Within r²SCAN, a lanthanum-on-lutetium substitution (La_Lu) (13-fold site) in Lu₈Te (P-62m) (substitution level 1/24) is found to have a lattice constant a of 8.991 Å, a lattice constant c of 3.696 Å, a mean distance from the doped site to its 13 nearest neighbours of 3.550 Å and a change in volume per atom of 1.093 %.

Within r²SCAN, a germanium-on-phosphorus substitution (Ge_P) (site 3 of 6) in NbP₂Ta (Cm) (substitution level 1/18) is found to have a lattice constant a of 15.21 Å, a lattice constant b of 3.334 Å, a lattice constant c of 10.05 Å, a mean distance from the doped site to its 6 nearest neighbours of 2.589 Å and a change in volume per atom of 0.613 %.

A sulfur-on-chlorine substitution (S_Cl) (next to 1 Li) in Cl₄Cs₂InLi (P4mm) (substitution level 1/16) was studied in GGA-PBEsol, where its lattice constant a equals 4.889 Å, its lattice constant c equals 11.39 Å, its mean distance from the doped site to its nearest neighbour equals 2.411 Å and its change in volume per atom equals -0.142 %.

Within rev-vdW-DF2, germanium monotelluride (GeTe) (Ibam) is found to have a lattice constant a of 10.49 Å, a lattice constant b of 13.51 Å, a lattice constant c of 4.039 Å, a density of 4.645 g/cm³, a mean distance to the nearest neighbour of 2.772 Å and a mean spacing of the layers of 6.757 Å. In the lab, GeTe (rhombohedral, low-temperature, R3m) shows a density of 6.2 g/cm³ (experimental density).